First-principles data

When intermetallic PtNi2 (I4/mmm) is calculated with GGA-PBEsol, the average DOS within approximately ±0.2 eV of the Fermi level is 1.638 states/eV per atom, the ⟨vF⟩ is 2.783 10⁵ m/s, the spin polarization near the Fermi level is -70.02 % and the largest atomic spin magnetic moment is 0.732 μB.

We ran GGA-PBE on intermetallic CaTbFe (Pnma) and found that its unit-cell edge length a is 5.802 Å, its b-axis lattice constant is 3.717 Å and its c lattice constant is 15.12 Å.